DFT (r2SCAN) gives CClLa2N3 in Cmmm, #65 (remark: without LO-TO splitting) an ω_max(Γ) of 2091 1/cm.